Q: What does BEEF-vdW against the same mixture give for trigonal Pt2Ga2Al (P-3m1, no. 164) (compare: mixture)?
A: The ΔE vs. competing-phase mixture (BEEF-vdW) is 47 meV/atom.

Task: estimate the r2SCAN meta-GGA result for the (10-11) hexagonal Ba3GaN3 surface (P6_3/m, no. 176).
Answer: surface formation energy 0.5 J/m²

Task: estimate the r2SCAN meta-GGA result for CdGe2O5 (C2/c).
Answer: D_calc 6.20 g/cm3 and cohesive energy Ec 4.58 eV/atom

Q: What does r2SCAN meta-GGA give for the (11-20) trigonal CuAlHf2N4 surface (P3m1, no. 156)?
A: The surface formation energy is 2.2 J/m².